When CoCp(CO)2 adsorbed on bare Co(0001) (molecularly adsorbed at 1.19 per nm²) is calculated with vdW-DF2, the closest bonding distance of adsorbate C to surface Co is 1.88 Å.